Calculated properties

α-cristobalite SiO2 (101) slab, OCH3 coverage 4.9 nm⁻², etch step (*O)3Si(OCH3) + HF(g) + NH3(g) → (*O)3SiF + CH3OH(g) + NH3(g) (HF replacing OCH3, with NH3 as the proton's relay), 1.63 nm² slab model | RPBE//r2SCAN+rVV10 (remark: r2SCAN+rVV10 missed its lab check on barriers; the saddle covers only part of the step) | energy barrier from the adsorbed reactants to the transition state: 0.97 eV | TS energy relative to isolated reactants: 0.57 eV | reverse activation energy relative to the adsorbed products: 1.27 eV | overall Ea (max. rise from any state to a later one, incl. desorption): 0.97 eV
Ge(110), with one H on each top Ge atom, etch step (*Ge)(*GeH)GeF2 + HF(g) + HF(g) → (*Ge)GeF3 + *GeH2 + HF(g) (HF breaking the Ge-Ge chain bond, with a second HF as the proton's relay; once the site has reacted with 1 HF), 1.36 nm² cell | rev-vdW-DF2//r2SCAN+rVV10 (remark: r2SCAN+rVV10 missed its lab check on barriers) | energy barrier from the adsorbed reactants to the transition state: 1.73 eV | TS energy relative to isolated reactants: 0.92 eV | reverse activation energy relative to the adsorbed products: 0.92 eV
Si(111) surface covered with adsorbed hydrogen, reaction Ga(CH3)3(g) + H* → Ga(CH3)2* + CH4(g) (exchange with a surface group; the two bonds swap partners) at a surface Si atom, lateral cell area of 1.15 nm² | RPBE//r2SCAN+rVV10 (remark: not checked against measurements) | activation barrier from the adsorbed state: 1.39 eV | ETS relative to separated reactants: 1.58 eV | reverse activation energy from the adsorbed products: 1.97 eV | effective energy barrier including the desorption step (largest climb from any state to any later state): 1.58 eV
β-Si3N4(0001) surface with 6.0 NH2/nm² and 6.0 NH/nm², reaction Ga-N-H* + Ti(NMe2)4 → Ga-N-Ti(NMe2)3* + HNMe2 (next cycle's ligand exchange; following N-H* + GaMe3 → N-GaMe2* + CH4 and then N-GaMe2* + NH3 → N-GaMe(NH2)* + CH4 and then N-GaMe(NH2)* + NH3 → N-Ga(NH2)2* + CH4; the grafted Ga is bonded to one N and one NH2 of the surface), lateral cell size 1.50 nm² | HSE06-D3(BJ)//r2SCAN+rVV10 (remark: r2SCAN+rVV10 missed its lab check on barriers) | Ea (from the adsorbed state): 0.85 eV | TS energy relative to isolated reactants: -0.04 eV | reverse activation energy relative to the adsorbed products: 0.59 eV | overall Ea (max. rise from any state to a later state, incl. desorption): 0.85 eV